Calculated properties

TiAl3 (space group I4/mmm), N trapped at a vacancy of Ti, N next to 4 Al and 1 Ti | r2SCAN | shortest N-Al distance 1.91 Å | shortest N-Ti distance 2.03 Å | distance of N from the nearest ideal Ti site (a vacated one) 1.87 Å
RhAl (space group #221), N bound to the Rh vacancy, N next to 4 Al and 1 Rh | r2SCAN | shortest N-Al distance 1.95 Å | shortest N-Rh distance 2.09 Å | distance of N from the nearest ideal Rh site (a vacated one) 1.20 Å
Σ3 (112)[1-10] symmetric tilt grain boundary of CsCl-structured RuAl with N in interstitial sites, 2.29 solute atoms per nm² | r2SCAN | shortest N-Al distance 1.97 Å | shortest N-Ru distance 1.99 Å | Bader charge of the N solute -1.63 e | expansion normal to the boundary, relative to the clean one 0.12 Å
N interstitial at the Σ9 (221)[1-10] symmetric tilt GB of NiAl (CsCl structure), 4.06 solute atoms per nm² | r2SCAN (remark: a lower structure may exist) | shortest N-Al distance 1.95 Å | shortest N-Ni distance 1.95 Å | Bader charge of the N solute -2.51 e | expansion normal to the boundary, relative to the clean one 0.19 Å
interstitially N-doped (101)[010] STGB in theta-phase CuAl2, 4.34 solute atoms per nm² | r2SCAN (remark: a lower structure of the clean boundary exists) | shortest N-Al distance 1.83 Å | expansion normal to the boundary, relative to the clean one 0.04 Å